Simulation summary

Crystal	Symmetry	Case	Theory	Remark	Surface energy γ [J/m^2]	measured
Nb4CN2(100) surface	I-4m2	film 10.9 angstroms in thickness	PBE	doubtful: it includes the strain energy of another functional's geometry	1.61	-
ordered In0.6Ga0.4Sb(100) surface	C2	film 15.1 angstroms in thickness	PBEsol	-	0.63	-
ordered Cd0.5Hg0.5Se(11-20) surface	P3m1	film 4.4 angstroms in thickness	PET-OMat-S (machine-learned potential)	-	0.14	-
PdTeSe(11-20) surface	P3m1	film 7.8 angstroms in thickness	PBEsol	-	0.83	-
InCa2(010) surface	Pnma	film 10.6 angstroms in thickness	WC	doubtful: it includes the strain energy of another functional's geometry	0.82	-
vanadium monoselenide (VSe)	P63/mmc	(11-20) surface, film 5.5 angstroms in thickness	PBE	not the ground state	0.72	-
TiWO4(100) surface	I-4m2	film 3.9 angstroms in thickness	PBE	-	0.69	-
Sc2InN3	I4/mmm	(110) surface, 4.5 Å film	LDA (VWN)	doubtful: it includes the strain energy of another functional's geometry	1.24	-
PbRuFe2(110) surface	Fm-3m	film 8.7 angstroms in thickness	PBEsol	-	0.88	-
SnPdAuIn(11-20) surface	P3m1	film 6.3 angstroms in thickness	PBEsol	-	0.95	-
rock-salt TiN	Fm-3m	(001) surface, 10.6 Å film	PW91	doubtful: it includes the strain energy of another functional's geometry	1.25	-
Pb3SeTe2(001) surface	Immm	film 20.1 angstroms in thickness	PBEsol	-	0.41	-
CuLuNI(11-20) surface	P3m1	film 3.7 angstroms in thickness	PBE+D3(BJ)+U	doubtful: it includes the strain energy of another functional's geometry	0.82	-
ordered NiGe0.5Si0.5(100) surface	P21	film 4.7 angstroms in thickness	PBE	-	0.66	-
dhcp silver(10-10) surface	-	film 7.4 angstroms in thickness	MACE-MPA-0 (machine-learned potential)	-	0.73	Ag (Fm-3m): mean surface energy = 1.1 J/m² (solid-vapour, at the melting point)
ordered Hf0.5Ti0.5N(11-20) surface	P-6m2	film 9.2 angstroms in thickness	PBEsol	doubtful: it includes the strain energy of another functional's geometry	3.00	-
Sn2S3Se	Imm2	(110) surface, 5.2 Å film	PET-OMat-S (machine-learned potential)	-	0.25	-
perovskite barium zirconium sulfide(001) surface	Pnma	film 10.6 angstroms in thickness	PBE	-	0.50	-
body-centered cubic gold(111) surface	-	film 8.4 angstroms in thickness	PET-OMat-S (machine-learned potential)	-	0.87	Au (Fm-3m): mean surface energy = 1.37 J/m²
VWO4(010) surface	Cmmm	film 6.7 angstroms in thickness	PBE	doubtful: it includes the strain energy of another functional's geometry	0.67	-
In5NAs4(11-20) surface	R3m	film 8.5 angstroms in thickness	r2SCAN	doubtful: it includes the strain energy of another functional's geometry	0.41	-
AuCu3Sn4	C2/m	(010) surface, 6.3 Å film	PET-OMat-S (machine-learned potential)	-	0.74	-
full-Heusler AlNi2Mn(110) surface	-	film 8.1 angstroms in thickness	LDA	doubtful: it includes the strain energy of another functional's geometry	2.38	-
gallium(III) telluride (Ga2Te3)	Cc	(010) surface, film 14.2 angstroms in thickness	LDA	-	0.45	-